At the DFT-r2SCAN level, the (111) surface of Ca2OsH6 (Fm-3m) (16.5 Å film) (remark: doubtful: it includes the strain energy of another functional's geometry) shows a surface energy σ of 0.60 J/m2.
According to DFT-PBEsol, a (100)-oriented surface of monoclinic FeMoSi2 (#4) (13.9 Å slab) has a surface energy σ of 2.99 J/m2.
At the DFT-r2SCAN level, a (100)-oriented surface of tetragonal Pd4S (#114) (7.7 Å slab) (remark: doubtful: it includes the strain energy of another functional's geometry) shows a surface energy σ of 1.36 J/m2.
According to PET-OMAD-S (machine-learned potential), a (110)-oriented surface of orthorhombic HfTiO4 (#26) (10.7 Å slab) has a surface energy σ of 0.52 J/m2.
According to RPBE, a (110)-oriented surface of marcasite FeTe2 (#58) (11.9 Å slab) (remark: doubtful: it includes the strain energy of another functional's geometry) has a surface energy σ of 0.68 J/m2.
At the DFT-r2SCAN level, the (0001) surface of alpha-quartz SiO2 (P3221) (9.1 Å film) (remark: doubtful: it includes the strain energy of another functional's geometry) shows a surface energy σ of 2.57 J/m2. In experiments on SiO2 (quartz, P3121), the mean surface energy is 0.78 J/m² (powder).
According to DFT (LDA), a (11-20)-oriented surface of rhombohedral Ti2NP (#166) (6.4 Å slab) (remark: doubtful: it includes the strain energy of another functional's geometry) has a surface energy σ of 2.20 J/m2.
According to DFT (LDA), the (101) surface of Ni2TlS2 (I4/mmm) (7.1 Å film) (remark: doubtful: it includes the strain energy of another functional's geometry) has a surface energy σ of 0.63 J/m2.
According to DFT-PBEsol, a (010)-oriented surface of monoclinic TiIrSi2 (#11) (6.0 Å slab) has a surface energy σ of 1.65 J/m2.
According to PET-OMat-S (machine-learned potential), a (001)-oriented surface of orthorhombic PtNi2 (#71) (3.9 Å slab) has a surface energy σ of 2.01 J/m2.
At the DFT-PBE level, the (11-20) surface of RuRh (R-3m) (6.7 Å film) shows a surface energy σ of 2.65 J/m2.
According to DFT-PBEsol, a (11-20)-oriented surface of rhombohedral NbSiC2 (#160) (6.4 Å slab) has a surface energy σ of 1.94 J/m2.
At the DFT-PBE level, a (001)-oriented surface of MnP-type PdSi (9.1 Å slab) shows a surface energy σ of 1.64 J/m2.
At the DFT-PBE level, a (001)-oriented surface of B1 ScN (6.8 Å slab) shows a surface energy σ of 1.19 J/m2.
According to SevenNet-0 (machine-learned potential), a (010)-oriented surface of monoclinic HfZrO4 (#11) (7.2 Å slab) has a surface energy σ of 0.94 J/m2.
At the PET-MAD-S 1.6 (machine-learned potential) level, a (100)-oriented surface of tetragonal RhCuAl4 (#97) (8.9 Å slab) shows a surface energy σ of 1.69 J/m2.
At the PET-OMAD-S (machine-learned potential) level, a (11-20)-oriented surface of trigonal Cd4S3Se (#156) (6.4 Å slab) shows a surface energy σ of 0.38 J/m2.
According to DFT-r2SCAN, the (010) surface of Pt4InSb (C2/m) (5.9 Å film) (remark: doubtful: it includes the strain energy of another functional's geometry) has a surface energy σ of 1.45 J/m2.
At the DFT (LDA) level, a (11-20)-oriented surface of rhombohedral GaAlPSb (#160) (6.3 Å slab) (remark: doubtful: it includes the strain energy of another functional's geometry) shows a surface energy σ of 0.77 J/m2.
According to DFT-PBE, the (11-20) surface of ScAlN2 (P3m1) (8.3 Å film) has a surface energy σ of 1.37 J/m2.
At the DFT-PBE level, the (100) surface of Ag2NiSn (P4/nmm) (4.2 Å film) shows a surface energy σ of 0.98 J/m2.
According to vdW-DF-C09, a (11-20)-oriented surface of rhombohedral CdSnP2 (#160) (4.2 Å slab) (remark: doubtful: it includes the strain energy of another functional's geometry) has a surface energy σ of 0.63 J/m2.
At the DFT-PBEsol level, a (11-20)-oriented surface of hexagonal HfZrN2 (#187) (7.9 Å slab) shows a surface energy σ of 2.82 J/m2.
According to EAM (force field), a (111)-oriented surface of cubic PtAg3 (#221) (6.9 Å slab) has a surface energy σ of 1.25 J/m2.